With PBE0-D3(BJ), we obtain for the gas-phase reaction GaBr3(PMe3) → GaBr3 + PMe3 a Ga-P bond length to the leaving ligand in the reactant of 2.375 angstrom, a cumulative Wiberg-Mayer bond order of the leaving ligand to the remaining fragment of 0.67, a compliance-based force constant of the bond that breaks of 123 N/m, a net charge on the dissociating ligand in the undissociated reactant from Bader analysis of 0.33 e and an electronic dissociation energy to frozen fragments of 221 kJ mol⁻¹.